DFT results

According to rev-vdW-DF2, H2O adsorbed on Mo(110) precovered with 2.9 (CH3)3CN per nm² (1.75 nm² cell) has a shortest O-Mo distance (adsorbate O, surface Mo) of 2.37 Å and an O–H bond distance in the adsorbate of 0.98 Å.